Simulation summary

At the HISS level, a slab model of the (100) surface of IrCaP (about 8 Å thick (on the ordered crystal's own axes), with Sr for the outermost Ca) shows a work function of 3.32 eV.

At the PET-OMat-S (machine-learned potential) level, CuY5Te4 [I4/m] shows an elastic stiffness c44 of 16.04 GPa, a Poisson's ratio (Voigt–Reuss–Hill average) of 0.291, a longitudinal sound velocity v_l (polycrystalline) of 3.869 km/s, a speed of sound (shear waves, polycrystal) of 2.099 km/s and an elastic-constant Debye temperature T_D of 228.4 K.